With PBEsol ΔSCF on r²SCAN+rVV10 geometries, we obtain for a Hf atom (in Br3Hf; bonded to 3 Br, and to 2 O of the surface) of reacted HfBr4 (split into Br3Hf (on O and Si) and Br (on Si)) on amorphous SiO$_2$ after drying, with 1.4 free OH/nm² and exposed, strained Si centers (surface coverage 0.69 nm⁻²) (remark: not checked against measurements; one small patch, and a learned potential made the glass; the surface is metastable, as it has a lower form; other products may be lower; less sure for a transition metal in a compound) a ΔBE(Hf 4f7/2) vs. gas-phase HfBr$_4$ (reference Hf bonded to 4 Br) of -1.11 eV. Calculations on a surface Hf atom (bonded to 6 O, and to Cl of the adsorbate; 1.3 Å below the adsorbate-free surface's top heavy atom; one of 2 alike) beside intact adsorbed BCl3 on clean ($\bar{1}$11)-oriented monoclinic HfO$_2$ surface (surface coverage 0.76 nm⁻²) with PBEsol ΔSCF on r²SCAN+rVV10 geometries (remark: its lab check passed, but had no case like this; less sure for a transition metal in a compound) yield a ΔBE(Hf 4f7/2) vs. the substrate peak of 0.10 eV. With r²SCAN ΔSCF on r²SCAN+rVV10 geometries, we obtain for a Hf atom (in Cl3Hf; bonded to 3 Cl, and to 3 Rh of the surface) of the adsorbed product of the step HfCl4 → HfCl3* + Cl* on clean Rh(111) surface (surface coverage 1.01 nm⁻²) (remark: not checked against measurements; the product may have lower forms; less sure for a transition metal in a compound) a XPS chemical shift of Hf 4f7/2 vs. Hf bonded to 4 Cl in HfCl$_4$(g) (adsorbate-free surface work function added) of -3.55 eV, a Hf 4f7/2 BE shift due to initial-state effects, relative to Hf with bonds to 4 Cl in HfCl$_4$ vapor, with the adsorbate-free surface's WF added of -0.68 eV and a core-hole relaxation component of the hafnium 4f7/2 binding energy shift relative to Hf bonded to 4 Cl in an isolated HfCl$_4$ molecule, vacuum-aligned by adding the work function of the adsorbate-free slab of -2.87 eV. With PBEsol ΔSCF on r²SCAN+rVV10 geometries, we obtain for a Hf atom (in C9H24HfN3; bonded to 3 N, and to O of the surface) of the adsorbed product of the step O-H* + Hf(NEtMe)4 → O-Hf(NEtMe)3* + HNEtMe on Si(100)-(2×1), with one OH and one H on each dimer, and every OH on the same side of the row (coverage 0.85 per nm²) (remark: not checked against measurements; the product may have lower forms; less sure, as electrons probably drifted into a level that the hole pulls down; less sure for a transition metal in a compound) a Hf 4f7/2 binding energy shift relative to Hf bonded to 4 N in gas-phase Hf(NEtMe)4 of -0.11 eV. Calculations on a Hf atom (bonded to 4 O, and to Mo of the surface) of intact adsorbed Hf(OMe)4 on bare Mo(110) (coverage 0.89 per nm²) with PBEsol ΔSCF on r²SCAN+rVV10 geometries (remark: not checked against measurements; less sure for a transition metal in a compound) yield a core-level Hf 4f7/2 binding-energy shift (relative to Hf bonded to 4 O in gaseous Hf(OMe)4, after adding the adsorbate-free surface's work function) of -1.50 eV. With r²SCAN ΔSCF on r²SCAN+rVV10 geometries, we obtain for a Hf atom (in Cl3Hf; bonded to 3 Cl, and to 2 O of the surface) of the adsorbed product of the step HfCl4 → HfCl3* + Cl* on bare monoclinic ZrO2(-111) (coverage 0.75 per nm²) (remark: not checked against measurements; the product may have lower forms; less sure for a transition metal in a compound) a ΔBE(Hf 4f7/2) vs. gas-phase HfCl$_4$ (reference Hf bonded to 4 Cl) of -2.16 eV, a Hf 4f7/2 XPS shift due to initial-state effects, relative to Hf with 4 bonded Cl neighbors in HfCl$_4$ vapor of -0.92 eV and a final-state relaxation contribution to the Hf 4f7/2 chemical shift from hafnium bonded to 4 chlorine atoms in the free HfCl$_4$ molecule of -1.24 eV. Calculations on a Hf atom (bonded to 4 O, and to N of the surface) of intact adsorbed Hf(OMe)4 on β-Si$_3$N$_4$(0001) termination carrying 6.0 NH$_2$ + 6.0 NH per nm² (surface coverage 0.67 nm⁻²) with HSE06 ΔSCF on r²SCAN+rVV10 geometries (remark: not checked against measurements; less sure for a transition metal in a compound) yield a core-level Hf 4f7/2 binding-energy shift (relative to Hf bonded to 4 O in gaseous Hf(OMe)4) of -1.37 eV.